According to RPBE on rescaled r2SCAN geometries, hexagonal vanadium disilicide (VSi2) (P6222) has a Fermi-level density of states D(E_F) of the bulk crystal of 0.732 states/(eV atom).